compound & space group & system & functional & remark & E_surf [J/m2] \\
\hline
intermetallic Zr2Zn3 & Fdd2 & (110)-oriented surface, film 7.7 angstroms in thickness & HSE06 hybrid DFT & doubtful: it includes the strain energy of another functional's geometry & 1.8 \\
scandium gallium germanide Sc3Ga4Ge2 & P-62m & (10-10)-oriented surface, film 5.9 angstroms in thickness & HSE12 & doubtful: it includes the strain energy of another functional's geometry & 0.9 \\
TlGaSe2 & I4/mcm & (100) surface, 15.9 Å film & SevenNet-0 (machine-learned potential) & - & 0.1 \\
IrIn2O6 & Pnnm & (100) surface, 10.0 Å film & r2SCAN+D3(BJ)-ATM & - & 0.9 \\
ScIrCoIn & F-43m & (110) surface, 8.9 Å film & PET-OMat-S (machine-learned potential) & - & 1.4 \\
intermetallic Mg2TiAu3 & P4/mmm & (101)-oriented surface, film 6.0 angstroms in thickness & HSE06 hybrid DFT & doubtful: it includes the strain energy of another functional's geometry & 1.2 \\
iridium palladium silicide IrPdSi2 & P2_1/m & (010)-oriented surface, film 7.0 angstroms in thickness & HSE06 hybrid DFT & doubtful: it includes the strain energy of another functional's geometry & 2.0 \\
SrNi5P2 & Immm & (100) surface, 9.1 Å film & r2SCAN meta-GGA & - & 1.3 \\
LiSnAs & R-3m & (10-11) surface, 3.6 Å film & DFT-LDA & doubtful: it includes the strain energy of another functional's geometry & 0.6 \\
Y2InN & Cmcm & (001) surface, 7.2 Å film & r2SCAN+D3(BJ) & - & 1.2 \\
intermetallic Ru6Pt & C2/m & (100)-oriented surface, film 13.3 angstroms in thickness & PET-OMAD-S (machine-learned potential) & - & 2.8 \\
ZrTi3N4 & I4/mmm & (100) surface, 4.3 Å film & r2SCAN+rVV10 & - & 1.7 \\